First-principles data

[DFT-r2SCAN] H interstitial at the SiO₂/Si₀.₅Ge₀.₅(001) interface (Si₀.₅Ge₀.₅ strained to Si), d = 0.6 Å from interface 1 into a-SiO₂, bonding: 1 Si (q = +1), 1 Si (q = -1) (remark: one site in one model; shallow levels aren't counted; includes a wider rearrangement of the stack; its rebonding leaves an atom further out short of a bond): stable charge with the Fermi level at the VBM of Si0.5Ge0.5 = 1 e, stable charge with the Fermi level at the CBM of Si0.5Ge0.5 = 0.00 e
[HISS] P on Si's site with added H near the interface of pseudomorphic Si0.5Ge0.5 on Si(001), 3.4 Å deep in Si, measured from interface 1 (remark: one site in one model; shallow levels aren't counted; the passivant doesn't stay bonded at the defect; its depth differs with its charge): stable charge with the Fermi level at the VBM of Si0.5Ge0.5 = 2 e, stable charge with the Fermi level at the CBM of Si0.5Ge0.5 = 0.00 e